Calculated properties

Formula; Symmetry; Method; Result
BaZr₂O₅ (1 0 0); #62; r²SCAN; E_surf 0.85 J m⁻²
α-quartz BeF2; P3121; HSE06; theoretical min. direct gap 11.05 eV